Calculated properties

Hg8Ag in I4/mmm
functional: r2SCAN
ΔE_f: 0.07 eV atom⁻¹

Cd2Zn2Hg2S3Se3 in P1, no. 1, ordered P1 structure with 56% unlike-atom pairs
functional: r2SCAN
total energy with respect to the Cm-ordered phase: -0.458 meV atom⁻¹

Ru5Si3 in Cmmm
functional: PET-OMat-S (machine-learned potential)
ΔE_f: -0.33 eV atom⁻¹

Cr-Cu compound CrCu3 in Pmmn, no. 59
functional: PET-OMat-S (machine-learned potential)
remark: not the ground state
bulk elastic modulus: 115 GPa

Al7P6Sb in Cm
functional: BEEF-vdW
direction-averaged hole mass m_h (harmonic mean): 0.369 m_0

Pb2ZrTaO6 (lead zirconium tantalum oxide) in Fm-3m, no. 225
functional: PBEsol
remark: without LO-TO splitting
maximum zone-center phonon frequency (no LO-TO splitting): 809 1/cm

pyrite iridium(IV) oxide, under 20 GPa pressure
functional: PBEsol
DOS within ~0.4 eV of E_F: 0.583 states/eV per atom

TaNbAs2P2 in Pm, no. 6
functional: r2SCAN
G_H: 109.0 GPa
Hill Young's modulus E_H: 263.6 GPa
Hill-averaged Poisson ratio: 0.210
longitudinal acoustic velocity (polycrystalline average): 6.138 km s⁻¹
speed of sound (shear waves, polycrystal): 3.720 km s⁻¹
Debye temperature from elastic wave velocities: 475.4 K

Ca3TiAl2O9 (calcium titanium aluminum oxide) in P-3m1, no. 164
functional: MACE-MPA-0 (machine-learned potential)
remark: without LO-TO splitting
maximum zone-center phonon frequency (no LO-TO splitting): 760 1/cm

Ca-La-Ir-Zn compound CaLaIrZn in Amm2, no. 38, uniaxial strain ε = -0.75% along [001]
functional: r2SCAN
volume per atom: 24.5 Å^3/atom

CsPo in Fm-3m
functional: r2SCAN+SOC
calculated band gap E_g: 0.00 eV

C5H4F2OS2 in C2/c, no. 15, +1.5% equibiaxial strain in (100), other strain components zero
functional: HSE06+D3
average nearest-neighbor distance ⟨d_NN⟩: 1.281 angstrom
min. H–1NN distance: 1.087 angstrom
maximum distance from H to its first-shell neighbors: 1.090 angstrom

Pd3S (palladium sulfide) in Cmcm, no. 63, -2% biaxial strain parallel to (010)
functional: PBEsol
volume per atom: 14.9 Å^3/atom

BeAg2SiTe3S in P1, no. 1
functional: rSCAN
ΔE_f: -0.29 eV atom⁻¹

La-Co-Ag compound La2CoAg in P2_1/m, no. 11, uniaxial strain ε = +1.5% along [010]
functional: PET-OMat-S (machine-learned potential)
remark: doubtful: it relaxed to a cell whose proportions differ from the given one's by over 8%
volume per atom: 25.8 Å^3/atom

Cd5HgS3Te3 in Cm
functional: GLLB-SC
calculated smallest valence-to-conduction band gap at the same k-point: 0.857 eV

Nb3MoSe2Te6 in P3m1, no. 156, uniaxially strained by -1.5% along [1-100], zero transverse strain
functional: rev-vdW-DF2
DOS within ~0.4 eV of E_F: 0.691 states/eV per atom
strain energy E_s: 2.019 meV atom⁻¹
uniaxial stress (tension positive): -1.482 GPa

KGdSeS in P2/m
functional: PBEsol
speed of sound (shear waves, polycrystal): 2.346 km s⁻¹
Debye temperature from elastic wave velocities: 257.6 K

L12 ZrPt3
functional: LDA
DOS within ~0.2 eV of E_F: 0.162 states/eV per atom

Re-Pd-Au compound RePd6Au2 in C2/m, no. 12, +0.5% biaxial strain parallel to (010)
functional: r2SCAN
maximum distance from Pd to its first-shell neighbors: 2.952 angstrom
strain perpendicular to the (010) plane: -0.703 %

Au-Sn-Bi compound AuSnBi in R-3m, no. 166
functional: rev-vdW-DF2
volume per atom: 28.4 Å^3/atom

Hf2SnS3Se3 in P3m1, no. 156
functional: HSE12s
calculated band gap E_g: 0.93 eV

Pt-Co-Al compound PtCo5Al6 in Cmmm, no. 65, under 2 GPa pressure
functional: PET-OMat-S (machine-learned potential)
volume per atom: 12.0 Å^3/atom

C6H12N2O4 in P-1, at 4 GPa
functional: HSE06+BSE
binding energy of the lowest Q = 0 exciton: 2.399 eV
lowest bright exciton energy: 4.113 eV

AlAsSiS in P3m1, no. 156
functional: RPA@r2SCAN
ΔE_f: -0.65 eV atom⁻¹

Ca2SnO4 in I4/mmm
functional: evGW0@r2SCAN
calculated smallest valence-to-conduction band gap at the same k-point: 5.668 eV
measured: Ca2SnO4 (Pbam): band gap 5.05 eV

Ca3Mg2Cu2P4 (calcium magnesium copper phosphide) in P-3m1, no. 164
functional: PBEsol
remark: doubtful: the gap is so narrow that the bands may be inverted
effective mass of electrons: 0.46 m_0

Y-Pd-Ag compound Y3PdAg2 in P4/mmm, no. 123
functional: AM05
remark: doubtful: it includes the strain energy of another functional's geometry
ΔE_f: -0.49 eV atom⁻¹

ZrMo2SiC4 in P3m1, no. 156
functional: HSE06
remark: doubtful: it includes the strain energy of another functional's geometry
ΔE_f: 0.12 eV atom⁻¹

V2Si (vanadium silicide) in I4/mmm, no. 139
functional: LDA
DOS within ~0.2 eV of E_F: 0.611 states/eV per atom
average Fermi velocity: 3.243 10⁵ m/s

Sc-Ru-Zn compound ScRuZn5 in P4/mmm, no. 123, in the unit cell of ScRuAl5
functional: PET-OMat-S (machine-learned potential)
stiffness matrix element C44: 55.14 GPa
Hill-averaged Poisson ratio: 0.311
longitudinal acoustic velocity (polycrystalline average): 4.365 km s⁻¹
speed of sound (shear waves, polycrystal): 2.285 km s⁻¹
Debye temperature from elastic wave velocities: 294.7 K

CaAl2SiO6 in Cc
functional: HSE06
calculated band gap E_g: 6.64 eV